r²SCAN on HSE06 geometries predicts that an Y dopant on a Hf site in o-HfO2 in Pca2_1, No. 29 (charge 0, spin 1/2, about C1 symmetry, nucleus: O with 3 Hf at 2.05 to 2.15 Å, 2.71 Å from the atom with the most spin) (remark: a lower, rearranged state exists; the defect's images may have set the spin's place; the electron may be partly the host's own; in a test radical the isotropic part was over 25% off the all-electron value) has an isotropic part of the ¹⁷O hyperfine tensor of -8.41 MHz and a ¹⁷O dipolar hyperfine coupling T (A∥ = a_iso + 2T) of -9.15 MHz.